First-principles data

Crystal & System & Method & Remark & Result \\
\hline
bare Ru(0001) surface & reaction HfCp(NMe2)3 → C11H22HfN3* + H* (by C-H scission; HfCp(NMe2)3 = (cyclopentadienyl)tris(dimethylamido)hafnium) at a full inhibitor layer of HCOOH (bound by HCOOH → CHO2* + ½ H2; 7.6 per nm²), supercell area 1.57 nm², p$_{gas}$ = 10 Pa & transition-state theory on optB88-vdW//r²SCAN+rVV10 & not checked against measurements; a product has no bond to the surface, and might desorb; an unconfirmed saddle; assumes that the H is carried off; the inhibitors move aside, over an unknown barrier; with estimated vibrations & log10 of the net rate per site in s⁻¹ at 150 °C, ignoring competing reactions -5.9; log10 of the net rate per site in s⁻¹ at 250 °C, ignoring competing reactions -6.2; log10 of the net rate per site in s⁻¹ at 350 °C, ignoring competing reactions -6.3 \\
amorphous HfO$_2$ surface with an OH density of 6.7 nm⁻² & reaction O-H* + HfCp2Cl2 → O-Hf(C5H5)Cl2* + CpH (HfCp2Cl2 = dichlorobis(cyclopentadienyl)hafnium) at a full inhibitor layer of aniline (bound by aniline + OH* → C6H6N* + H2O; 4.2 per nm²), supercell area 1.19 nm², p$_{gas}$ = 10 Pa & transition-state theory on r²SCAN+rVV10 & not checked against measurements; from a constrained structure, not a true saddle; one patch of a glass that a learned potential made; the final products' energy is unknown; with estimated vibrations & log10 of the net rate per site in s⁻¹ at 150 °C, ignoring competing reactions -61.6; log10 of the net rate per site in s⁻¹ at 250 °C, ignoring competing reactions -50.3; log10 of the net rate per site in s⁻¹ at 350 °C, ignoring competing reactions -42.6 \\
Cu$_2$O(100) with a bridging OH density of 5.6 nm⁻², as a model of the native oxide on Cu & reaction Ru(EtCp)(dmpd) → C14H19Ru* + H* (by C-H scission; Ru(EtCp)(dmpd) = (2,4-dimethylpentadienyl)(ethylcyclopentadienyl)ruthenium), supercell area 1.43 nm², p$_{gas}$ = 10 Pa & transition-state theory on r²SCAN+rVV10 & this method missed its lab check on sticking probabilities; a by-product's leaving isn't counted; crowded by its periodic images; the product can fall back, so it assumes a further step that takes 1 s; with estimated vibrations & log10 of the net rate per site in s⁻¹ at 150 °C, ignoring competing reactions -14.4; log10 of the net rate per site in s⁻¹ at 250 °C, ignoring competing reactions -14.4; log10 of the net rate per site in s⁻¹ at 350 °C, ignoring competing reactions -14.5; log10 of the net rate per site in s⁻¹ at 450 °C, ignoring competing reactions -14.5 \\
AlN(0001) fully covered by NH$_2$ and NH$_3$ in a 3:1 ratio, one per top Al site & reaction N-H* + Ru(cymene)(chd) → N-Ru(cymene)(chd·H)* (Ru(cymene)(chd) = (1,3-cyclohexadiene)(p-cymene)ruthenium), supercell area 1.00 nm², p$_{gas}$ = 10 Pa & transition-state theory on rev-vdW-DF2//r²SCAN+rVV10 & this method missed its lab check on sticking probabilities; a higher saddle may lie on the way; a lower path may exist; crowded by its periodic images; includes a surface proton's move; the polar slab has an unscreened field; the product can fall back, so it assumes a further step that takes 1 s & log10 of the net rate per site in s⁻¹ at 150 °C, ignoring competing reactions -24.2; log10 of the net rate per site in s⁻¹ at 250 °C, ignoring competing reactions -22.6; log10 of the net rate per site in s⁻¹ at 350 °C, ignoring competing reactions -21.4; log10 of the net rate per site in s⁻¹ at 450 °C, ignoring competing reactions -20.6 \\